Simulation summary

SrCaPb in Pnma
functional: r2SCAN
calculated bandgap energy: 0.60 eV